When an F atom (bonded to Ir of the surface) of reacted hexafluorobutadiene (split into F (on Ir) and C4F5 (on Ir and O)) on Ir(111)-(2×2)-O (θ = 1/4, fcc sites) (at a coverage of 0.98/nm²) is calculated with PBEsol ΔSCF on r²SCAN+rVV10 geometries (remark: not checked against measurements; other products may be lower), the core-level F 1s binding-energy shift (relative to F bonded to C in gaseous C4F6, F-C 1.31 Å, after adding the adsorbate-free surface's work function) is -6.75 eV. When an F atom (bonded to C; one of 6 alike) of intact adsorbed hexafluoroacetylacetone (enol) on clean Rh(111) (at a coverage of 1.01/nm²) is calculated with r²SCAN ΔSCF on r²SCAN+rVV10 geometries (remark: not checked against measurements), the core-level F 1s binding-energy shift (relative to F bonded to C in gaseous Hhfac, a mean over 6 such atoms, after adding the adsorbate-free surface's work function) is -2.38 eV, the initial-state part of the F 1s shift (relative to F bonded to C in gaseous Hhfac, a mean over 6 such atoms, after adding the adsorbate-free surface's work function) is -0.31 eV and the final-state (screening) part of the F 1s shift (relative to F bonded to C in gaseous Hhfac, a mean over 6 such atoms, after adding the adsorbate-free surface's work function) is -2.07 eV. We ran r²SCAN ΔSCF on r²SCAN+rVV10 geometries on an F atom (bonded to 3 Co of the surface; one of 2 alike) of reacted SF4 (split into F2S (on Co) and 2 × F (on Co)) on clean Co(0001) (at a coverage of 1.19/nm²) (remark: not checked against measurements; other products may be lower) and found that its core-level F 1s binding-energy shift (relative to F bonded to S in gaseous SF4, a mean over 4 such atoms, after adding the adsorbate-free surface's work function) is -5.16 eV, its initial-state part of the F 1s shift (relative to F bonded to S in gaseous SF4, a mean over 4 such atoms, after adding the adsorbate-free surface's work function) is -1.38 eV and its final-state (screening) part of the F 1s shift (relative to F bonded to S in gaseous SF4, a mean over 4 such atoms, after adding the adsorbate-free surface's work function) is -3.78 eV. We ran RPBE ΔSCF on r²SCAN+rVV10 geometries on an F atom (in FS; bonded to S) of reacted SF4 (split into FS (on Ti) and 3 × F (on Ti)) on bare (100) face of TiN (at a coverage of 0.86/nm²) (remark: not checked against measurements; other products may be lower) and found that its core-level F 1s binding-energy shift (relative to F bonded to S in gaseous SF4, a mean over 4 such atoms, after adding the adsorbate-free surface's work function) is -6.48 eV. When S on C's site next to interstitial F in 4H-SiC [P63mc] (4H polytype, charge -1, on the C site with 4 Si at 1.88 to 1.90 Å, atom: F with 3 Si at 1.88 to 1.93 Å, 5 C at 2.29 to 2.35 Å and 1 S at 2.32 Å, part of the defect) is calculated with PBEsol ΔSCF on r²SCAN geometries (remark: such values missed their lab check, which had only other elements), the core-level F 1s binding-energy shift (relative to F on C's site at charge +1) is -2.46 eV. We ran r²SCAN ΔSCF on r²SCAN+rVV10 geometries on an F atom (in C4F3; bonded to C; F-C 1.33 Å) of reacted hexafluorobutadiene (split into 3 × F (on La) and C4F3 (on La and O)) on adsorbate-free hexagonal La<sub>2</sub>O<sub>3</sub>(0001) (at a coverage of 0.83/nm²) (remark: not checked against measurements; other products may be lower; a little less sure, as it converged slowly) and found that its core-level F 1s binding-energy shift (relative to F bonded to C in gaseous C4F6, F-C 1.31 Å) is -2.09 eV and its final-state (screening) part of the F 1s shift (relative to F bonded to C in gaseous C4F6, F-C 1.31 Å) is -1.38 eV. When F on O's site next to F on O's site in cubic Sc2O3 [Ia-3] (charge 0, atom: F with 3 Sc at 2.06 to 2.21 Å, 1 F at 2.35 Å and 2 O at 2.39 to 2.62 Å, part of the defect) is calculated with r²SCAN ΔSCF (remark: such values missed their lab check, which had only other elements), the core-level F 1s binding-energy shift (relative to F on O's site at charge +1) is -1.68 eV, the initial-state part of the F 1s shift (relative to F on O's site at charge +1) is -1.50 eV and the final-state (screening) part of the F 1s shift (relative to F on O's site at charge +1) is -0.18 eV. When an F atom (in ClF2; bonded to Cl) of reacted ClF3 (split into ClF2 (on O and Zn) and F (on Zn)) on bare wurtzite ZnO(10-10) (coverage 0.75 per nm²) is calculated with HSE06 ΔSCF on r²SCAN+rVV10 geometries (remark: not checked against measurements; other products may be lower; less sure, as electrons probably drifted into a level that the hole pulls down), the core-level F 1s binding-energy shift (relative to F bonded to Cl in gaseous ClF3, a mean over 3 such atoms) is -2.69 eV.